Simulation summary

interstitial H near the interface of SiO2 on the polar faces of Al0.25Ga0.75N, 0.0 Å into the amorphous SiO2 from interface 2, the N face, (000-1), of Al0.25Ga0.75N against SiO2, bonded to 1 O at charge +1, bonded to 1 N at charge -1, Fermi level at the VBM of Al0.25Ga0.75N, against H2 molecules by HISS (remark: one site in one model; the H stays a proton, with its electrons on the stack's own atoms; not checked against measurements) -> E^f (q = 0) 0.70 eV, E^f (q = -1) 4.26 eV
CH3CH(CH2)CH3 adsorbate on Ni2Al3(10-11), Al-terminated by r2SCAN+rVV10//rev-vdW-DF2 (remark: the same calculation in rev-vdW-DF2 missed its lab check) -> formation energy (reference species: CH4(g), H2(g)) 1.81 eV
Al(hfac) adsorbed on Rh(100), hfac: hexafluoroacetylacetonate by r2SCAN+rVV10//rev-vdW-DF2 (remark: the same calculation in rev-vdW-DF2 missed its lab check) -> E_f [Al(s)/H2O(g)/CH4(g)/HF(g)/H2(g) references] 5.80 eV
CH3CNHCH3 adsorbed on the Co/Si-terminated CoSi2(110) surface by r2SCAN+rVV10//rev-vdW-DF2 (remark: the same calculation in rev-vdW-DF2 missed its lab check) -> formation energy relative to CH4(g), NH3(g) and H2(g) 2.39 eV
O interstitial near where Al2O3 meets the (0001) face of Al0.25Ga0.75N, 0.9 Å into the amorphous Al2O3 from interface 1, the Ga face, (0001), of Al0.25Ga0.75N against Al2O3, bonded to 3 Al at charge +1, bonded to 3 Al at charge -2, Fermi level at the VBM of Al0.25Ga0.75N, against O2 molecules by HISS (remark: one site in one model; not checked against measurements) -> E^f (q = -1) 3.22 eV, E^f (q = -2) 5.04 eV
As vacancy near the interface of pseudomorphic In0.5Ga0.5P on GaAs(001), 7.7 Å into the GaAs from interface 1, at a site bonded to 4 Ga, Fermi level at the VBM of GaAs, against grey As by r2SCAN meta-GGA (remark: one site in one model; the defect moves or rebonds away from this site; not converged with the cell's size; not checked against measurements) -> E^f (q = -2) 4.91 eV, E^f (q = -3) 5.42 eV
oxygen vacancy in amorphous indium–tungsten oxide (In:W atomic ratio 14:1), averaged over 10 sites with 4 In neighbours around the O site, E_F at the CBM, relative to ½O2 by HSE06 hybrid DFT (remark: a learned potential made the glass; not checked against measurements; single trapped electrons weren't searched, and may be lower in hybrids) -> defect formation energy E^f[X^q] for q = +2 2.02 eV
orthorhombic RhSi (Pnma), neutral rhodium vacancy, chemical-potential range limited by precipitation of the pure elements or by vacancies forming spontaneously, without other compounds as competing phases by PBEsol on r2SCAN geometries (remark: not checked against measurements) -> formation energy in the Rh-rich limit 2.87 eV, formation energy in the Si-rich limit 1.10 eV
O at an interstitial site in low-density amorphous InGaZnO4, ρ = 5.53 g cm⁻³, at a site where it rests at charge 0 as a peroxide ion, with O bonded to Zn at 1.89 Å, In at 2.10 Å, and O bonded to Ga at 1.88 Å, Zn at 2.13 Å, Fermi level at the conduction band minimum, against ½O2 by r2SCAN meta-GGA (remark: a learned potential made the glass; not checked against measurements, and a related check on crystals missed; a single hole may be bound too weakly; one site in one model) -> defect formation energy E^f[X^q] for q = -1 -0.35 eV
substitutional N on the O site in amorphous Ga-Zn-O (Ga:Zn = 1:2), on O site, pre-defect bond distances to Ga/Zn/Zn = 1.77/1.90/1.96 Å, E_C − E_F = 0, w.r.t. ½N2 and ½O2 by HSE06 (relaxed in HSE06) (remark: a learned potential made the glass; not checked against measurements, and a related check on crystals missed; one site in one model) -> defect formation energy E^f[X^q] for q = +1 5.50 eV, defect formation energy E^f[X^q] for q = 0 4.58 eV, defect formation energy E^f[X^q] for q = -1 3.78 eV
CH3CCHC(CH2)O on the (101) face of Al/Cu-terminated θ-CuAl2 by rev-vdW-DF2 (remark: this method missed its lab check) -> formation energy relative to CH4(g), H2O(g) and H2(g) 4.47 eV
MoCpN(CO) adsorbed on Mo(110) precovered with 10.7 O per nm², supercell area of 1.12 nm² by optB88-vdW//rev-vdW-DF2 (remark: the same calculation in rev-vdW-DF2 missed its lab check on clean surfaces; the layer rearranges into a higher form than its reference, and a lower one may exist; the layer has a lower arrangement that the search missed) -> E_f [Mo(s)/CH4(g)/H2O(g)/NH3(g)/H2(g) references] 4.70 eV, E_ads − E_ads(clean surface), positive if weaker 1.39 eV